First-principles data

formula, case, method, remark, stable charge state across the InP band gap [e]
In dangling bond (backed by two P and one O) with added H near the interface of Al2O3 on In-terminated InP(001), "d = 0.4 Å into InP, measured from interface 1 (Al2O3 on the upper, cation-terminated (001) face of InP)", DFT-r2SCAN, one site in one model; shallow levels aren't counted; a lower structure may be missing, 0.00